Computed values

Calculations on Ga substituting for Si on the film side of the interface between Si and amorphous Ti₀.₅₀Si₀.₅₀ (sample 1, site 5, coordinated by 5 Ti and 3 Si) with DFT (r2SCAN) yield a dopant-induced volume change ΔV of 1.35 Å^3, a remaining energy difference once the dopant is removed of 0.00034 eV and an unsigned residual change in volume following dopant removal of 0.075 Å^3.
Calculations on B for Si in plane 3 (site 3, with 4 Si as neighbours) at a contact of amorphous Ti0.50(Si,Ge)0.50 on Si0.5Ge0.5, wide sample 6 with DFT (r2SCAN) yield a dopant-induced volume change ΔV of -16.7 Å^3, a remaining energy difference once the dopant is removed of 0.00069 eV and an unsigned residual change in volume following dopant removal of 1.1 Å^3.
Calculations on Ga in a void on the film side of the a-Ti₀.₅₀Ge₀.₅₀/Ge interface (sample 1, site 2, coordinated by 1 Ti and 5 Ge) with DFT (r2SCAN) yield a dopant-induced volume change ΔV of 10.4 Å^3, a remaining energy difference once the dopant is removed of 0.00064 eV and an unsigned residual change in volume following dopant removal of 0.022 Å^3.
Calculations on a substitutional aluminum impurity at the amorphous-Ti₀.₆₂Si₀.₃₈-on-Si contact (sample 1, atomic plane 2, Si site 3, first shell of 1 Ti and 4 Si) with DFT (r2SCAN) yield a dopant-induced volume change ΔV of 3.81 Å^3, a remaining energy difference once the dopant is removed of 0.00041 eV and an unsigned residual change in volume following dopant removal of 0.19 Å^3.
With DFT (r2SCAN), we obtain for the In-doped a-Mo₀.₃₃Si₀.₆₇/Si contact (sample 4, dopant on Si site 1 in plane 5, with 4 Si neighbors) a dopant-induced volume change ΔV of 6.03 Å^3, a remaining energy difference once the dopant is removed of 0.00048 eV and an unsigned residual change in volume following dopant removal of 0.12 Å^3.
Calculations on In for Ge in plane 1 (site 3, with 3 Ti, 1 Ge and 2 Si as neighbours) at a contact of amorphous Ti0.62(Si,Ge)0.38 on Si0.5Ge0.5, sample 3 with DFT (r2SCAN) yield a dopant-induced volume change ΔV of 5.44 Å^3, a remaining energy difference once the dopant is removed of 0.00018 eV and an unsigned residual change in volume following dopant removal of 0.032 Å^3.
Calculations on Al for Ge in plane 5 (site 3, with 1 Ge and 3 Si as neighbours) at a contact of amorphous Ti0.33(Si,Ge)0.67 on Si0.5Ge0.5, sample 4 with DFT (r2SCAN) yield a dopant-induced volume change ΔV of 1.51 Å^3, a remaining energy difference once the dopant is removed of 0.00053 eV and an unsigned residual change in volume following dopant removal of 0.17 Å^3.
Calculations on the As-doped a-Co₀.₅₀Si₀.₅₀/Si contact (sample 2, dopant on Si site 2 in plane 4, with 4 Si neighbors) with DFT (r2SCAN) yield a dopant-induced volume change ΔV of 2.50 Å^3, a remaining energy difference once the dopant is removed of 0.00022 eV and an unsigned residual change in volume following dopant removal of 0.21 Å^3.
With DFT (r2SCAN), we obtain for P_Si in the film at the a-Ti₀.₅₀(Si,Ge)0.50/Si₀.₅Ge₀.₅ interface (sample 11, site 1, coordination: 2 Ge, 2 Si) a dopant-induced volume change ΔV of -1.15 Å^3, a remaining energy difference once the dopant is removed of 0.0017 eV and an unsigned residual change in volume following dopant removal of 0.13 Å^3.
With DFT (r2SCAN), we obtain for wide sample 6 of the As-doped a-Ti₀.₅₀(Si,Ge)0.50/Si₀.₅Ge₀.₅ contact stack (dopant on Ge site 24 of the film, coordination shell of 7 Ti) a dopant-induced volume change ΔV of 0.621 Å^3, a remaining energy difference once the dopant is removed of 0.00095 eV and an unsigned residual change in volume following dopant removal of 0.51 Å^3.
With DFT (r2SCAN), we obtain for Sn substituting for Si on the film side of the interface between Si and amorphous Ti₀.₅₀Si₀.₅₀ (sample 11, site 1, coordinated by 6 Ti and 2 Si) a dopant-induced volume change ΔV of 4.79 Å^3, a remaining energy difference once the dopant is removed of 0.00075 eV and an unsigned residual change in volume following dopant removal of 0.041 Å^3.
With DFT (r2SCAN), we obtain for an atom of boron neighbouring 2 Co in a cavity of the amorphous Co₀.₅₀Si₀.₅₀ overlayer contacting the Si substrate (site 1 of sample 4) a dopant-induced volume change ΔV of 2.48 Å^3, a remaining energy difference once the dopant is removed of -0.022 eV and an unsigned residual change in volume following dopant removal of 0.87 Å^3.
With DFT (r2SCAN), we obtain for the As-doped a-Ti₀.₃₃Si₀.₆₇/Si contact (sample 3, dopant on Si site 1 in plane 3, with 4 Si neighbors) a dopant-induced volume change ΔV of 1.01 Å^3, a remaining energy difference once the dopant is removed of 0.00089 eV and an unsigned residual change in volume following dopant removal of 0.16 Å^3.
With DFT (r2SCAN), we obtain for Sb for Si in plane 2 (site 4, with 1 Ti and 4 Si as neighbours) at a contact of amorphous Ti0.62Si0.38 on Si, sample 2 a dopant-induced volume change ΔV of 9.46 Å^3, a remaining energy difference once the dopant is removed of 0.00077 eV and an unsigned residual change in volume following dopant removal of 0.19 Å^3.
Calculations on the Ga impurity occupying Si site 1 in layer 3 of an amorphous Ti₀.₅₀(Si,Ge)0.50 contact to Si₀.₅Ge₀.₅ (2 Ge and 2 Si neighbors, wide sample 1) with DFT (r2SCAN) yield a dopant-induced volume change ΔV of 0.989 Å^3, a remaining energy difference once the dopant is removed of -6e-05 eV and an unsigned residual change in volume following dopant removal of 0.14 Å^3.
Calculations on the C dopant occupying Si site 2 in layer 4 of an amorphous Ti₀.₆₂(Si,Ge)0.38 contact to Si₀.₅Ge₀.₅ (2 Ge and 2 Si nearest neighbors, sample 1) with DFT (r2SCAN) yield a dopant-induced volume change ΔV of -14.6 Å^3, a remaining energy difference once the dopant is removed of 0.00051 eV and an unsigned residual change in volume following dopant removal of 0.086 Å^3.
Calculations on P for Si in plane 5 (site 1, with 4 Si as neighbours) at a contact of amorphous Ti0.50Si0.50 on Si, sample 3 with DFT (r2SCAN) yield a dopant-induced volume change ΔV of 0.672 Å^3, a remaining energy difference once the dopant is removed of 0.00028 eV and an unsigned residual change in volume following dopant removal of 0.17 Å^3.
Calculations on the Sb dopant occupying Si site 2 in layer 1 of an amorphous Ti₀.₅₀(Si,Ge)0.50 contact to Si₀.₅Ge₀.₅ (2 Ge and 2 Si nearest neighbors, sample 11) with DFT (r2SCAN) yield a dopant-induced volume change ΔV of 10.2 Å^3, a remaining energy difference once the dopant is removed of 0.00051 eV and an unsigned residual change in volume following dopant removal of 0.027 Å^3.
Calculations on Se in a void of the film (site 2, with 3 Ti and 7 Si as neighbours) at a contact of amorphous Ti0.50Si0.50 on Si, wide sample 2 with DFT (r2SCAN) yield a dopant-induced volume change ΔV of 27.7 Å^3, a remaining energy difference once the dopant is removed of 0.00020 eV and an unsigned residual change in volume following dopant removal of 0.48 Å^3.
With DFT (r2SCAN), we obtain for the Se impurity occupying Si site 1 in atomic plane 1 of an amorphous Ti₀.₅₀(Si,Ge)0.50 contact to Si₀.₅Ge₀.₅ (sample 2, neighbouring atoms: 3 Ti, 2 Ge and 1 Si) a dopant-induced volume change ΔV of 3.25 Å^3, a remaining energy difference once the dopant is removed of 0.0030 eV and an unsigned residual change in volume following dopant removal of 1.0 Å^3.